At the r²SCAN level, ordered Hf$_{0.5}$Zr$_{0.5}$ (P$\bar{6}$m2, hexagonal) shows a specific surface energy of the easiest face in its most favourable termination of 1.74 J m⁻² and a work function Φ for the most stable facet and termination of 3.11 eV.
At the r²SCANh level, Ag8Cd4FeSn3Se12S4 (Cm) shows an E$_{form}$ of -0.43 eV per atom.
At the GW (G₀W₀@r²SCAN) level, tetragonal scheelite BiVO4 (I41/a) (start: r²SCAN) shows a calculated band gap E$_{g}$ of 3.50 eV.
At the r²SCAN level, the (201) facet of YNiZn intermetallic (Pnma, orthorhombic) (no spin) shows a surface formation energy of 1.42 J m⁻².